[r2SCAN ΔSCF on r2SCAN+rVV10 geometries] HfO2(-111) (monoclinic, hydroxylated, 2.3 terminal OH nm⁻² + 2.3 bridging OH nm⁻²), N atom (bonded to 2 C and Hf, and to Hf of the surface; one of 2 alike) of intact adsorbed Hf(NMe2)4, adsorbate coverage of 0.76 per nm² (remark: not checked against measurements; at best metastable, as a reacted form is lower): N 1s ΔBE (ref.: N bound to 2 C and 1 Hf in gaseous Hf[N(CH3)2]4) = -0.20 eV, ΔBE_initial(N 1s) relative to N bound to 2 C and Hf in gas-phase TDMAHf = 0.97 eV, final-state contribution to the N 1s binding energy shift relative to N bonded to 2 C and Hf in gas-phase Hf(NMe2)4 = -1.17 eV
[CCSD(T)//ωB97X-D3(BJ)] the gas-phase dissociative ionization e⁻ + ZnEt(NCO) → ZnEt + NCO⁺ + 2 e⁻ (remark: not checked against measurements): thermochemical onset at 0 K = 16.39 eV